With r²SCAN, we obtain for LaRuRhAs2 (I-4m2) an interband contribution to ε2 at 0.5 eV of 52, an interband contribution to ε2 at 0.75 eV of 25, an interband contribution to ε2 at 1 eV of 19, an interband contribution to ε2 at 1.25 eV of 18, an interband contribution to ε2 at 1.5 eV of 18 and an interband contribution to ε2 at 2 eV of 18.
With r²SCAN, we obtain for BaPt3In4 (R-3m) an interband contribution to ε2 at 0.5 eV of 73, an interband contribution to ε2 at 0.75 eV of 39, an interband contribution to ε2 at 1 eV of 26, an interband contribution to ε2 at 1.25 eV of 26, an interband contribution to ε2 at 1.5 eV of 31 and an interband contribution to ε2 at 2 eV of 17.